Task: estimate the PBEsol result for ordered BaTe0.25Se0.75 (Pm-3m).
Answer: E_form -1.95 eV per atom

Task: estimate the PBEsol result for NaAgCr2F8 (Immm).
Answer: E_form -2.32 eV per atom

Q: What does r2SCAN give for HfTaCo6Al4 (Pmm2) (remark: doubtful: it includes the strain energy of another functional's geometry)?
A: The E_form is -0.45 eV per atom.

Task: estimate the PET-OMat-S (machine-learned potential) result for ordered Sn0.5Si0.25Ge0.25Te2 (Pmmm).
Answer: E_form 0.15 eV per atom

Task: estimate the LDA result for AlBN2 (Amm2).
Answer: E_form -1.12 eV per atom

Task: estimate the LDA result for NaLiTa2O6 (R3).
Answer: E_form -3.07 eV per atom

Q: What does MS2 give for YAl5N6 (P4/mmm) (remark: doubtful: it includes the strain energy of another functional's geometry)?
A: The E_form is -1.16 eV per atom.

Task: estimate the PET-MAD-S 1.6 (machine-learned potential) result for Pb5Ge2Si5 (Pmm2).
Answer: E_form 0.33 eV per atom

Q: What does SevenNet-0 (machine-learned potential) give for BiCuC2O6 (R-3)?
A: The E_form is -1.20 eV per atom.

Task: estimate the PBE+U result for CrRuSr4O8 (Cmmm).
Answer: E_form -2.70 eV per atom

Q: What does PBEsol give for NbCoNi2Al2 (Amm2)?
A: The E_form is -0.42 eV per atom.

Task: estimate the PET-OMat-S (machine-learned potential) result for MnFeNi (Cm).
Answer: E_form 0.04 eV per atom

Task: estimate the PBE+U result for VSr2Ge2O8 (P4bm).
Answer: E_form -2.64 eV per atom

Q: What does LDA give for ZnMnTe2 (Pnnm)?
A: The E_form is 0.03 eV per atom.

Task: estimate the PBE result for Hf3SnSe8 (C2/m) (remark: doubtful: it includes the strain energy of another functional's geometry).
Answer: E_form -0.90 eV per atom

Q: What does PET-OMat-S (machine-learned potential) give for TaTiN (Cmmm)?
A: The E_form is -1.12 eV per atom.